Computed values

1. cubic CaIn in Pm-3m, at the lattice parameters of CaLi: LDA (remark: doubtful) Poisson's ratio from the Hill-averaged bulk and shear moduli 0.232
2. monoclinic Sc3BiTe5Se in P21/m: MACE-MPA-0 (machine-learned potential) arithmetic mean of the Voigt and Reuss shear moduli 12.37 GPa, E_Hill 32.61 GPa, Poisson's ratio from the Hill-averaged bulk and shear moduli 0.318, longitudinal wave velocity of the polycrystalline aggregate 2.864 km s⁻¹, transverse wave speed cT in a polycrystalline solid 1.479 km s⁻¹, θD from the mean sound velocity 156.7 K